Simulation summary

Compound, Space group, Case, Method, Remark, Magnetic moment per atom [μB per atom]
FePd3Cu (100), Cmcm, film 7.8 angstroms in thickness, HSE06, "doubtful: the cells may be in different spin or electronic states, so their differences needn't come from the stated change", 0.83
MnCoPd2Ni8, P-1, -, LDA, -, 0.87
NbRu2Fe (110), P4/mmm, film 6.6 angstroms in thickness, PBEsol, -, 0.83
Mg2VBr6, C2/m, -, r²SCAN+D3(BJ), -, 0.33